DFT results

Compound; Space group; System; Method; Result
CaSnSe2; R-3m; -; r²SCAN+rVV10; "ρ_calc 4.91 g/cc; formation energy with respect to competing phases 73 meV/atom; atomisation energy per atom 4.11 eV atom⁻¹"
KTlPb₂S₃; Pm, no. 6; -; r²SCAN+rVV10; "ρ_calc 6.13 g/cc; atomisation energy per atom 3.41 eV atom⁻¹"
Ba2MgCoO6; Fm-3m; -; r2SCAN; "ρ_calc 6.05 g/cc; formation energy with respect to competing phases 130 meV/atom; atomisation energy per atom 4.87 eV atom⁻¹"
MoIBr₃; P1̄, no. 2; -; r²SCAN+rVV10; "ρ_calc 4.79 g/cc; formation energy with respect to competing phases 26 meV/atom; atomisation energy per atom 2.97 eV atom⁻¹"
NaCoSnO₄; P6̄, no. 174; NM calculation; r2SCAN; "ρ_calc 5.98 g/cc; atomisation energy per atom 4.55 eV atom⁻¹"
Cs₂LuIO₆; Fm3̄m, no. 225; -; r²SCAN+rVV10; "ρ_calc 7.42 g/cc; atomisation energy per atom 4.23 eV atom⁻¹"
MgCoGa; Pnma, no. 62; -; r2SCAN; "ρ_calc 5.52 g/cc; atomisation energy per atom 3.16 eV atom⁻¹; N(EF) 0.524 per eV per atom"
Co₂ZrSb; Fm3̄m, no. 225; -; r2SCAN; "ρ_calc 8.86 g/cc; formation energy with respect to competing phases 296 meV/atom; atomisation energy per atom 4.70 eV atom⁻¹; N(EF) 0.33 per eV per atom"
TaRuSi; Ima2, no. 46; -; PBE; "ρ_calc 11.62 g/cc; formation energy with respect to competing phases 23 meV/atom; atomisation energy per atom 7.12 eV atom⁻¹; N(EF) 0.64 per eV per atom"
LaRuSi; P4/nmm, no. 129; -; r2SCAN; "ρ_calc 6.86 g/cc; formation energy with respect to competing phases -38 meV/atom; atomisation energy per atom 5.81 eV atom⁻¹; N(EF) 0.73 per eV per atom"
Cr2O5; C2/m; -; r²SCAN+U; "ρ_calc 3.31 g/cc; formation energy with respect to competing phases 66 meV/atom"
Zr₂CuAl₃; R3̄m, no. 166; -; r2SCAN; "ρ_calc 5.35 g/cc; formation energy with respect to competing phases -28 meV/atom; atomisation energy per atom 4.91 eV atom⁻¹; N(EF) 0.52 per eV per atom"